When an O atom (neighbours Ga at 1.83 Å (which has 4 O), Ga at 1.92 Å (4 O), In at 2.28 Å (4 O); 2.8 Å from the defect) at an O vacancy (charge 0; the missing O was bonded to 2 In and 2 Ga; nearest metals In at 1.6 Å, Ga at 2.0 Å, Ga at 2.4 Å, In at 2.6 Å and Zn at 2.9 Å) in amorphous InGaZnO4 is calculated with LAK ΔSCF on r2SCAN geometries (remark: not checked against measurements; a learned potential made the glass), the oxygen 1s core-level binding energy minus its mean value in the film without defects is -0.74 eV.